First-principles data

r²SCAN gives K4Na2Pd(HIO6)2·8H2O (space group P-1) an electron density-of-states effective mass of 0.95 m_0, an electron effective density of states (Nc) at 300 K of 2.3e+19 cm^-3, a ΔE to next CB of 0.28 eV, a hole DOS mass m<sub>dh</sub> of 22 m_0, a valence band effective density of states N<sub>v</sub> at 300 K of 2.6e+21 cm^-3 and a splitting of the top two valence bands of 0.09 eV.
r²SCAN gives BiP<sub>5</sub>O<sub>14</sub> (space group Pnma) an electron density-of-states effective mass of 6.1 m_0, an electron effective density of states (Nc) at 300 K of 3.8e+20 cm^-3, a ΔE to next CB of 0.00 eV, a hole eff. mass of 12 m_0, a hole DOS mass m<sub>dh</sub> of 12 m_0 and a valence band effective density of states N<sub>v</sub> at 300 K of 1e+21 cm^-3.
r²SCAN gives Ba<sub>2</sub>HgZnO<sub>2</sub>Se<sub>2</sub> (space group P3m1) an electron density-of-states effective mass of 0.24 m_0, an electron effective density of states (Nc) at 300 K of 3e+18 cm^-3, a ΔE to next CB of 0.67 eV, a hole eff. mass of 1.0 m_0, a hole DOS mass m<sub>dh</sub> of 2.3 m_0 and a valence band effective density of states N<sub>v</sub> at 300 K of 8.8e+19 cm^-3.
r2SCAN+rVV10 gives C<sub>18</sub>H<sub>4</sub>CuF<sub>10</sub>N<sub>2</sub>O<sub>4</sub> (space group P-1) an electron density-of-states effective mass of 13 m_0, an electron effective density of states (Nc) at 300 K of 1.2e+21 cm^-3, an energy of the next same-spin conduction band above the lowest conduction band of 0.29 eV, a hole DOS mass m<sub>dh</sub> of 11 m_0, a valence band effective density of states N<sub>v</sub> at 300 K of 9.2e+20 cm^-3 and a VB1–VB2 splitting in the spin channel of the VBM of 0.11 eV.
r2SCAN+U+rVV10 gives KCuMoCl<sub>6</sub> (space group C2/c) an electron density-of-states effective mass of 15 m_0, an electron effective density of states (Nc) at 300 K of 1.4e+21 cm^-3, an energy of the next same-spin conduction band above the lowest conduction band of 0.00 eV, a hole eff. mass of 19 m_0, a hole DOS mass m<sub>dh</sub> of 8.5 m_0 and a valence band effective density of states N<sub>v</sub> at 300 K of 6.2e+20 cm^-3.
r²SCAN gives Rb<sub>2</sub>K<sub>2</sub>Au<sub>2</sub>O (space group Immm) an electron density-of-states effective mass of 0.69 m_0, an electron effective density of states (Nc) at 300 K of 1.4e+19 cm^-3, a ΔE to next CB of 0.92 eV, a hole eff. mass of 8.7 m_0, a hole DOS mass m<sub>dh</sub> of 14 m_0 and a valence band effective density of states N<sub>v</sub> at 300 K of 1.3e+21 cm^-3.
r2SCAN+U+rVV10 gives KMgTiCl6 (space group C2/c) an electron density-of-states effective mass of 10 m_0, an electron effective density of states (Nc) at 300 K of 8e+20 cm^-3, an energy of the next same-spin conduction band above the lowest conduction band of 0.00 eV, an exchange splitting between the conduction band minima of the two spin channels of 0.65 eV, a hole eff. mass of 9.0 m_0 and a hole DOS mass m<sub>dh</sub> of 7.0 m_0.
r²SCAN gives CaB<sub>2</sub>S<sub>4</sub> (space group P2<sub>1</sub>/c) an electron density-of-states effective mass of 1.7 m_0, an electron effective density of states (Nc) at 300 K of 5.8e+19 cm^-3, a ΔE to next CB of 0.01 eV, a hole eff. mass of 2.0 m_0, a hole DOS mass m<sub>dh</sub> of 4.7 m_0 and a valence band effective density of states N<sub>v</sub> at 300 K of 2.5e+20 cm^-3.
r2SCAN+rVV10 predicts that C15H11NOS2 (space group P-1) has an electron density-of-states effective mass of 6.2 m_0, an electron effective density of states (Nc) at 300 K of 3.9e+20 cm^-3, a ΔE to next CB of 0.03 eV, a hole eff. mass of 3.2 m_0, a hole DOS mass m<sub>dh</sub> of 6.7 m_0 and a valence band effective density of states N<sub>v</sub> at 300 K of 4.3e+20 cm^-3.
r²SCAN predicts that monoclinic Zn<sub>3</sub>(BO<sub>3</sub>)<sub>2</sub> has an electron density-of-states effective mass of 0.44 m_0, an electron effective density of states (Nc) at 300 K of 7.4e+18 cm^-3, a ΔE to next CB of 1.19 eV, a hole eff. mass of 4.4 m_0, a hole DOS mass m<sub>dh</sub> of 5.2 m_0 and a valence band effective density of states N<sub>v</sub> at 300 K of 3e+20 cm^-3.
r²SCAN gives CsRbRe<sub>2</sub>O<sub>8</sub> (space group R-3m) an electron density-of-states effective mass of 10 m_0, an electron effective density of states (Nc) at 300 K of 8.3e+20 cm^-3, a ΔE to next CB of 0.00 eV, a hole eff. mass of 6.3 m_0, a hole DOS mass m<sub>dh</sub> of 12 m_0 and a valence band effective density of states N<sub>v</sub> at 300 K of 1e+21 cm^-3.
r²SCAN gives BaO2 (space group P21/c) an electron density-of-states effective mass of 4.6 m_0, an electron effective density of states (Nc) at 300 K of 2.5e+20 cm^-3, a ΔE to next CB of 0.00 eV, a hole eff. mass of 7.5 m_0, a hole DOS mass m<sub>dh</sub> of 7.6 m_0 and a valence band effective density of states N<sub>v</sub> at 300 K of 5.3e+20 cm^-3.
r²SCAN gives FrTcO<sub>4</sub> (space group I4<sub>1</sub>/amd) an electron density-of-states effective mass of 3.2 m_0, an electron effective density of states (Nc) at 300 K of 1.4e+20 cm^-3, a ΔE to next CB of 0.00 eV, a hole eff. mass of 7.5 m_0, a hole DOS mass m<sub>dh</sub> of 12 m_0 and a valence band effective density of states N<sub>v</sub> at 300 K of 1.1e+21 cm^-3.
r²SCAN predicts that Rb<sub>2</sub>NaBO<sub>3</sub> (space group C2) has an electron density-of-states effective mass of 0.49 m_0, an electron effective density of states (Nc) at 300 K of 8.6e+18 cm^-3, a ΔE to next CB of 2.21 eV, a hole DOS mass m<sub>dh</sub> of 31 m_0, a valence band effective density of states N<sub>v</sub> at 300 K of 4.3e+21 cm^-3 and a splitting of the top two valence bands of 0.01 eV.
r²SCAN predicts that Na<sub>2</sub>Zn(OH)<sub>4</sub> (space group P2<sub>1</sub>/c) has an electron density-of-states effective mass of 0.45 m_0, an electron effective density of states (Nc) at 300 K of 7.6e+18 cm^-3, a ΔE to next CB of 2.05 eV, a hole eff. mass of 11 m_0, a hole DOS mass m<sub>dh</sub> of 16 m_0 and a valence band effective density of states N<sub>v</sub> at 300 K of 1.6e+21 cm^-3.
r2SCAN+rVV10 gives C<sub>2</sub>O<sub>2</sub>N<sub>2</sub>Br<sub>2</sub> (space group P2<sub>1</sub>2<sub>1</sub>2<sub>1</sub>) an electron density-of-states effective mass of 16 m_0, an electron effective density of states (Nc) at 300 K of 1.6e+21 cm^-3, a ΔE to next CB of 0.00 eV, a hole eff. mass of 3.7 m_0, a hole DOS mass m<sub>dh</sub> of 3.7 m_0 and a valence band effective density of states N<sub>v</sub> at 300 K of 1.8e+20 cm^-3.
r2SCAN+rVV10 predicts that C<sub>14</sub>H<sub>6</sub>CrO<sub>6</sub>S (space group P-1) has an electron density-of-states effective mass of 8.9 m_0, an electron effective density of states (Nc) at 300 K of 6.7e+20 cm^-3, a ΔE to next CB of 0.06 eV, a hole eff. mass of 14 m_0, a hole DOS mass m<sub>dh</sub> of 7.2 m_0 and a valence band effective density of states N<sub>v</sub> at 300 K of 4.9e+20 cm^-3.
r2SCAN+rVV10 gives C<sub>6</sub>H<sub>6</sub>Cl<sub>2</sub>CuN<sub>4</sub> (space group P-1) an electron density-of-states effective mass of 11 m_0, an electron effective density of states (Nc) at 300 K of 9e+20 cm^-3, an energy of the next same-spin conduction band above the lowest conduction band of 0.00 eV, an exchange splitting between the conduction band minima of the two spin channels of 1.81 eV, a hole eff. mass of 9.9 m_0 and a hole DOS mass m<sub>dh</sub> of 7.3 m_0.
r²SCAN gives AlCrSe<sub>3</sub> (space group Pnma) an electron density-of-states effective mass of 1.1 m_0, an electron effective density of states (Nc) at 300 K of 2.9e+19 cm^-3, an energy of the next same-spin conduction band above the lowest conduction band of 0.00 eV, an exchange splitting between the conduction band minima of the two spin channels of 0.73 eV, a hole eff. mass of 4.9 m_0 and a hole DOS mass m<sub>dh</sub> of 5.1 m_0.
r²SCAN gives K<sub>3</sub>MnN<sub>3</sub> (space group C2/m) an electron density-of-states effective mass of 3.4 m_0, an electron effective density of states (Nc) at 300 K of 1.6e+20 cm^-3, a ΔE to next CB of 0.35 eV, a hole eff. mass of 8.5 m_0, a hole DOS mass m<sub>dh</sub> of 11 m_0 and a valence band effective density of states N<sub>v</sub> at 300 K of 9.3e+20 cm^-3.
r²SCAN predicts that InOF (space group Pbcm) has an electron density-of-states effective mass of 0.27 m_0, an electron effective density of states (Nc) at 300 K of 3.5e+18 cm^-3, a ΔE to next CB of 3.93 eV, a hole eff. mass of 1.6 m_0, a hole DOS mass m<sub>dh</sub> of 5.6 m_0 and a valence band effective density of states N<sub>v</sub> at 300 K of 3.3e+20 cm^-3.
r2SCAN+rVV10 gives RbKBr2 (space group R-3m) an electron density-of-states effective mass of 0.38 m_0, an electron effective density of states (Nc) at 300 K of 5.9e+18 cm^-3, a ΔE to next CB of 2.07 eV, a hole eff. mass of 3.1 m_0, a hole DOS mass m<sub>dh</sub> of 5.6 m_0 and a valence band effective density of states N<sub>v</sub> at 300 K of 3.3e+20 cm^-3.
r2SCAN+rVV10 gives Na<sub>3</sub>AcSb<sub>2</sub>Se<sub>6</sub> (space group C2/m) an electron density-of-states effective mass of 1.2 m_0, an electron effective density of states (Nc) at 300 K of 3.2e+19 cm^-3, a ΔE to next CB of 0.39 eV, a hole eff. mass of 0.75 m_0, a hole DOS mass m<sub>dh</sub> of 2.6 m_0 and a valence band effective density of states N<sub>v</sub> at 300 K of 1e+20 cm^-3.
r²SCAN gives Tl<sub>2</sub>SrNpF<sub>8</sub> (space group Pmmm) an electron density-of-states effective mass of 20 m_0, an electron effective density of states (Nc) at 300 K of 2.3e+21 cm^-3, an energy of the next same-spin conduction band above the lowest conduction band of 0.00 eV, an exchange splitting between the conduction band minima of the two spin channels of 0.85 eV, a hole eff. mass of 6.1 m_0 and a hole DOS mass m<sub>dh</sub> of 4.3 m_0.
r²SCAN predicts that BaCdPF (space group P4/nmm) has an electron density-of-states effective mass of 0.39 m_0, an electron effective density of states (Nc) at 300 K of 6.2e+18 cm^-3, a ΔE to next CB of 0.50 eV, a hole eff. mass of 0.63 m_0, a hole DOS mass m<sub>dh</sub> of 2.9 m_0 and a valence band effective density of states N<sub>v</sub> at 300 K of 1.2e+20 cm^-3.
r2SCAN+rVV10 predicts that Cs<sub>2</sub>GaNpBr<sub>6</sub> (space group C2/m) has an electron density-of-states effective mass of 15 m_0, an electron effective density of states (Nc) at 300 K of 1.5e+21 cm^-3, an energy of the next same-spin conduction band above the lowest conduction band of 0.01 eV, an exchange splitting between the conduction band minima of the two spin channels of 0.76 eV, a hole eff. mass of 2.4 m_0 and a hole DOS mass m<sub>dh</sub> of 1.3 m_0.
r²SCAN gives Ba<sub>4</sub>CePu<sub>3</sub>O<sub>12</sub> (space group Im-3m) an electron density-of-states effective mass of 18 m_0, an electron effective density of states (Nc) at 300 K of 2e+21 cm^-3, an energy of the next same-spin conduction band above the lowest conduction band of 0.03 eV, a hole DOS mass m<sub>dh</sub> of 46 m_0, a valence band effective density of states N<sub>v</sub> at 300 K of 7.8e+21 cm^-3 and a VB1–VB2 splitting in the spin channel of the VBM of 0.00 eV.
r2SCAN+U predicts that CrP<sub>3</sub>O<sub>9</sub> (space group P2<sub>1</sub>/c) has an electron density-of-states effective mass of 7.3 m_0, an electron effective density of states (Nc) at 300 K of 5e+20 cm^-3, an energy of the next same-spin conduction band above the lowest conduction band of 0.01 eV, a hole eff. mass of 13 m_0, a hole DOS mass m<sub>dh</sub> of 10 m_0 and a valence band effective density of states N<sub>v</sub> at 300 K of 8.3e+20 cm^-3.
r2SCAN+U predicts that LaMn<sub>2</sub>CmO<sub>6</sub> (space group Pmc2<sub>1</sub>) has an electron density-of-states effective mass of 1.1 m_0, an electron effective density of states (Nc) at 300 K of 2.7e+19 cm^-3, an energy of the next same-spin conduction band above the lowest conduction band of 1.16 eV, an exchange splitting between the conduction band minima of the two spin channels of 2.15 eV, a hole eff. mass of 2.4 m_0 and a hole DOS mass m<sub>dh</sub> of 2.7 m_0.
r2SCAN+rVV10 gives Rb<sub>4</sub>InBr<sub>5</sub> (space group I4) an electron density-of-states effective mass of 5.1 m_0, an electron effective density of states (Nc) at 300 K of 2.9e+20 cm^-3, a ΔE to next CB of 0.33 eV, a hole eff. mass of 1.2 m_0, a hole DOS mass m<sub>dh</sub> of 4.5 m_0 and a valence band effective density of states N<sub>v</sub> at 300 K of 2.4e+20 cm^-3.
r2SCAN+rVV10 predicts that PbTmInBr<sub>6</sub> (space group P-31c) has an electron density-of-states effective mass of 1.1 m_0, an electron effective density of states (Nc) at 300 K of 3e+19 cm^-3, a ΔE to next CB of 0.00 eV, a hole eff. mass of 1.8 m_0, a hole DOS mass m<sub>dh</sub> of 2.3 m_0 and a valence band effective density of states N<sub>v</sub> at 300 K of 8.7e+19 cm^-3.
r²SCAN gives Ag<sub>2</sub>SnGeS<sub>4</sub> (space group Ama2) an electron density-of-states effective mass of 1.4 m_0, an electron effective density of states (Nc) at 300 K of 4.2e+19 cm^-3, a ΔE to next CB of 0.23 eV, a hole eff. mass of 0.93 m_0, a hole DOS mass m<sub>dh</sub> of 2.2 m_0 and a valence band effective density of states N<sub>v</sub> at 300 K of 8.1e+19 cm^-3.